zinc monoselenide, point defect Cl$_\text{i}$
functional: DD-RSH-CAM
closest chlorine–selenium distance, charge state +1: 2.29 angstrom
closest chlorine–zinc distance, charge state -1: 2.41 angstrom